DFT results

[r²SCAN+rVV10//rev-vdW-DF2] adsorbed CH4 on Mo(321) (remark: the same calculation in rev-vdW-DF2 missed its lab check): adsorption energy (negative values indicate binding) = -0.34 eV
[r²SCAN+rVV10] GaCl3 adsorbate on the clean (0001) surface of cobalt, coverage 1.19 per nm², intact (remark: this method missed its lab check; counts from the monomer, though the vapour can be largely dimers; at best metastable, as a reacted form is lower in r2SCAN+rVV10): E_ads (negative for stable adsorption) = -2.13 eV
[vdW-DF2] GaCl adsorbed on bare Cu(111), coverage 1.14 per nm², intact (remark: the same calculation in r2SCAN+rVV10 missed its lab check): E_ads (negative for stable adsorption) = -0.64 eV
[rev-vdW-DF2] Ru(CH2CHCHCH2)(PhEt) adsorbed on Ru(10-11), PhEt: ethylbenzene (remark: this method missed its lab check): adsorption energy (negative values indicate binding) = -5.04 eV, E_form (ref. Ru(s), CH4(g), H2(g)) = 8.04 eV